Q: What does PBE0@PBE give for ordered Sn0.5Si0.5C (P-6m2)?
A: The calculated bandgap energy is 1.75 eV.